| Formula | Symmetry | System | Theory | Remark | Result |
|---|---|---|---|---|---|
| substrate-free HfO2 film 2 cation layers thick, cut parallel to the (211) plane of the antipolar Pbca crystal | - | indices defined for lattice constants 10.0, 5.2, 5.0 Å, nothing adsorbed | LDA on r2SCAN+rVV10 geometries | not checked against measurements | specific surface energy (mean of both faces) 1.54 J m⁻²; energy with respect to the bulk monoclinic (P21/c) phase 1106.3 meV per cation; energy of the parent bulk crystal relative to the bulk monoclinic (P21/c) phase 28.9 meV per cation; abs. face-to-face vacuum-level offset 0.00 eV |
| WAl5 | P6322 | (10-11) surface, outer planes as cut: Al/Al/Al/Al at depths of 0.0/0.3/0.7/1.0 Å | r2SCAN+rVV10//rev-vdW-DF2 | not checked against measurements | specific surface energy (at mid-range chemical potentials) 1.75 J m⁻² |
| freestanding Hf0.5Zr0.5O2 membrane with (011) faces and 8 cation layers, derived from the polar oIII polymorph (Pca2_1) | - | spontaneous polarization along c, Hf/Zr/Hf/Zr plane sequence, 2 H2O/37 Å² adsorbed on each face, 1 H⁺/37 Å² shifted from the + face to the − face | PBEsol on r2SCAN+rVV10 geometries | not checked against measurements | specific surface energy (mean of both faces, relative to the crystal and free H2O at 0 K) 0.23 J m⁻²; excess energy over the bulk monoclinic (P21/c) polymorph and free H2O molecules at 0 K 122.0 meV per cation; energy of the parent bulk crystal relative to the bulk monoclinic (P21/c) phase 55.2 meV per cation |
| MoSi2 | I4/mmm, no. 139 | (001) slab, outer planes as cut: Si/Si/Mo/Si at depths of 0.0/1.3/2.6/3.9 Å, axes: 3.2 × 3.2 × 7.9 Å | rev-vdW-DF2 | not checked against measurements | specific surface energy (at mid-range chemical potentials) 3.03 J m⁻²; specific surface energy (Si-poor limit) 3.45 J m⁻²; specific surface energy (Si-rich limit) 2.62 J m⁻² |